With rev-vdW-DF2, we obtain for the band of the Si-C stretch of CH3 bonded to Si (one mode per cell) at the reacting site after the step O-H* + HfCl4 → O-HfCl3* + HCl on silylated α-cristobalite SiO₂(101) (OSiMe3 coverage 2.4 nm⁻², OH coverage 2.4 nm⁻²) (lateral cell size 1.6 nm²) (remark: not checked against measurements; one of several forms of this termination; the product may have lower forms; less sure, as it couples to atoms that were held) an IIR per cell (E ⊥ surface) of 0.0 km/mol.